Computed values

Within transition-state theory on r2SCAN+rVV10, the reaction O-H* + AlMe3 → O-AlMe2* + CH4 (AlMe3 = trimethylaluminium) on amorphous Al2O3 with 7.2 OH per nm² (1.11 nm² cell, gas at 10 Pa) (remark: this method missed its lab check on sticking probabilities; a lower path may exist; includes a surface proton's move; one patch of a glass that a learned potential made; the slab has a lower form) is found to have a Arrhenius activation energy of the reaction from the adsorbed state (250 °C) of 0.25 eV, a log10 of the prefactor of the reaction from the adsorbed state in s⁻¹ (250 °C) of 12.8 and a log10 of the rate constant of the reaction from the adsorbed state in s⁻¹ (250 °C) of 10.4.

The reaction HfI4 → HfI3* + I* at a full inhibitor layer of pyridine (bound by pyridine → pyridine*; 2.5 per nm²), less one molecule per cell, on clean Ru(0001) surface (1.57 nm² cell, gas at 10 Pa) was studied in transition-state theory on optB88-vdW//r2SCAN+rVV10 (remark: not checked against measurements; other bonds change too; the inhibitors move aside, over an unknown barrier; with estimated vibrations), where its Arrhenius activation energy of the reaction from the adsorbed state (250 °C) equals 0.28 eV, its log10 of the rate constant of the reaction from the adsorbed state in s⁻¹ (250 °C) equals 10.4, its log10 of the reverse rate constant in s⁻¹ (250 °C) equals 11.3 and its log10 of the forward rate per site in s⁻¹, ignoring the reverse reaction (250 °C) equals 3.9.

Within transition-state theory on ωB97M-V//r2SCAN+rVV10, the reaction C3H9Si* + NH3 → C3H11NSi + H* at a full inhibitor layer of (dimethylamino)trimethylsilane (bound by SiMe3(NMe2) + H* → SiC3H9* + C2H7N; 0.7 per nm²) on methylated amorphous SiO2 (a model of SiOCH), with 2.8 Si-CH3 and 1.4 OH per nm² (1.45 nm² cell, gas at 10 Pa) (remark: r2SCAN+rVV10 missed its lab check on layers' densities and losses; one patch of a glass that a learned potential made; the slab may have a lower form) is found to have a Arrhenius activation energy of the reaction from the adsorbed state (250 °C) of 1.43 eV, a log10 of the rate constant of the reaction from the adsorbed state in s⁻¹ (250 °C) of -3.9, a log10 of the reverse rate constant in s⁻¹ (250 °C) of 3.3, a Arrhenius activation energy of desorption of the gaseous product (250 °C) of 0.73 eV, a log10 of the rate constant of desorption of the gaseous product in s⁻¹ (250 °C) of 10.9 and a log10 of the reaction probability per collision (250 °C) of -15.6.

The reaction MoO2Cl2 → MoO2Cl* + Cl* at a full inhibitor layer of trimethoxy(propyl)silane (bound by Si(nPr)(OMe)3 + H* → SiC5H13O2* + CH4O; 2.5 per nm²) on amorphous HfO2 surface with an OH density of 6.7 nm⁻² (1.19 nm² cell, gas at 10 Pa) was studied in transition-state theory on optB88-vdW//r2SCAN+rVV10 (remark: not checked against measurements; from a constrained structure, not a true saddle; one patch of a glass that a learned potential made; the top may be a constrained point on the way into the layer; with estimated vibrations), where its Arrhenius activation energy of the reaction from the adsorbed state (400 °C) equals 0.40 eV, its log10 of the rate constant of the reaction from the adsorbed state in s⁻¹ (400 °C) equals 9.2 and its log10 of the forward rate per site in s⁻¹, ignoring the reverse reaction (400 °C) equals -0.3.